When Ca on Hf's site next to N on O's site in monoclinic HfO2 [P21/c] is calculated with HSE06 (remark: the host may rearrange around Ca_Hf–N_O(+5); Ca_Hf–N_O(+5) may not be converged), the M$_{tot}$ (q = +5) is 0 μ_B.
We ran r²SCAN on Ca$_{8}$In$_{3}$(1 0 0) [P$\bar{1}$, #2] (Ca-terminated, with Ca and 2 In beneath) and found that its work function φ is 2.93 eV.
We ran r²SCAN on an oxygen divacancy ($\mathrm{V_{O}}$–$\mathrm{V_{O}}$) in sinoite (Si$_{2}$N$_{2}$O) (remark: v_O–v_O(+4) may not be converged) and found that its pairing energy for $\mathrm{V_{O}}^{+2}$ + $\mathrm{V_{O}}^{+2}$ ⇌ ($\mathrm{V_{O}}$-$\mathrm{V_{O}}$)$^{+4}$ (> 0 is attractive) is -1.82 eV.
When an aluminum-on-silicon antisite ($\mathrm{Al_{Si}}$) in Al$_{4}$SiO$_{8}$ [C2/m, #12] is calculated with r²SCAN with HSE06 band edges (remark: further charges may be stable), the (0/−1) CTL above the VBM is 1.59 eV and the (0/−1) CTL below the CBM is 5.04 eV.
When a dilute Cu dopant in Sr$_{2}$Cr$_{3}$As$_{2}$O$_{2}$ [I4/mmm, #139] is calculated with r²SCAN (remark: it replaces Cr; with a chemical potential of -0.24 eV for the replaced atom), the enthalpy of dissolution of the solute from its elemental form is 0.02 eV.
When NaBC$_{4}$O$_{8}$(1 0 1) [Cmcm, #63] (terminated by a half-occupied layer of O, with a half-occupied layer of O, a half-occupied layer of C, a half-occupied layer of NaB, a half-occupied layer of C, a half-occupied layer of O, a half-occupied layer of O and 2 O beneath, from the bulk band edges) is calculated with r²SCAN, the CBM depth below vacuum is 4.05 eV.
We ran r²SCAN+rVV10 with HSE06 band edges on interstitial tellurium ($\mathrm{Te_{i}}$) in BaCa$_{5}$Te$_{6}$ [C2/m, #12] (at the chemical potential limit most favorable to the defect) and found that its ΔH$_{f}$ (E$_{F}$ = E$_{VBM}$ + E$_{g}$/2) is 1.80 eV.
When ZrCl2 [R3m] is calculated with HSE06, the theoretical single-layer band gap is 1.57 eV.
When a dilute Sb solute in α-MoSi2 [I4/mmm] is calculated with r²SCAN (remark: it replaces Si), the ΔH$_{sol}$ at saturation is 1.76 eV and the solute relaxation volume is 9.4 Å³ per solute atom.
When N on S's site in BiPS4 [Ibca] (site 16f at 0.07 0.0 0.66, in the growth that favours it most) is calculated with r²SCAN+rVV10 with HSE06 band edges, the E$_{f}$(q = +3, E$_{F}$ = E$_{VBM}$) is 0.24 eV, the E$_{f}$(q = +2, E$_{F}$ = E$_{VBM}$) is 1.46 eV and the E$_{f}$(q = -1, E$_{F}$ = E$_{VBM}$) is 3.21 eV.
When the aluminum-carbon pair ($\mathrm{Al_{C}}$–$\mathrm{C_{i}}$) in diamond (C) is calculated with HSE06, the (0/−1) CTL above the VBM is 2.50 eV, the (0/−1) CTL below the CBM is 2.81 eV, the (−1/−2) CTL above the VBM is 3.97 eV and the (−1/−2) CTL below the CBM is 1.33 eV.
When O vacancy in tetragonal LaOF [P4/nmm] (in the growth that favours it most) is calculated with r²SCAN with HSE06 band edges (remark: further charges may be stable), the ΔH$_{f}$ (E$_{F}$ = E$_{VBM}$ + E$_{g}$/2) is -1.11 eV.
When interstitial yttrium ($\mathrm{Y_{i}}$) in Y$_{3}$Al$_{5}$O$_{12}$ garnet is calculated with r²SCAN with HSE06 band edges, the (+3/+2) CTL above the VBM is 4.75 eV and the (+3/+2) CTL below the CBM is 1.50 eV.
We ran r²SCAN on a configurationally random alloy of CaFe$_{2}$Cu$_{2}$Al$_{8}$ [I4/mmm, #139] and found that its ΔH$_{f}$ is -0.28 eV/atom.
We ran r²SCAN with HSE06 band edges on interstitial oxygen ($\mathrm{O_{i}}$) in MgTe$_{2}$O$_{5}$ [Pbcn, #60] (remark: further charges may be stable) and found that its number of unpaired spins in charge state 0 is 0.00, its number of unpaired spins in charge state -1 is 1 and its number of unpaired spins in charge state -2 is 0.00.
We ran HSE06 on an oxygen vacancy ($\mathrm{V_{O}}$) in clinopyroxene MgGeO$_{3}$ (site (0.12, 0.26, 0.12), multiplicity 8, Wyckoff letter f) (remark: further charges may be stable) and found that its (+2/0) CTL above the VBM is 1.80 eV and its (+2/0) CTL below the CBM is 2.79 eV.